When WSe5 [#147] is calculated with r²SCAN+rVV10, the volume is 24.4 Å³/atom. When RuMg3O5 [#67] is calculated with r²SCAN+U, the volume is 10.6 Å³/atom. When FeW2B2 [#71] is calculated with DFT-r2SCAN, the volume is 10.3 Å³/atom. When BiAlO3 [Cm] is calculated with optB86b-vdW, the volume is 11.9 Å³/atom. We ran r²SCANh on ZnZrWO6 [Pbcn] and found that its volume is 11.5 Å³/atom. We ran r²SCAN+rVV10 on ScSbF6 [Cc] and found that its volume is 15.0 Å³/atom. We ran HSEsol on ScRbCl3 [#194] and found that its volume is 26.9 Å³/atom. We ran DFT-r2SCAN on Al3Au2Si5 [#121] and found that its volume is 19.1 Å³/atom. We ran DFT-r2SCAN on Fe6Pd [P4/nmm] and found that its volume is 12.3 Å³/atom. When Cd2MgAs2 [#137] is calculated with r²SCAN+rVV10, the volume is 24.7 Å³/atom. When TiTl4O4 [#2] is calculated with DFT-r2SCAN, the volume is 20.6 Å³/atom. When Cs2Cm2O5 [#74] is calculated with DFT-r2SCAN, the volume is 19.8 Å³/atom.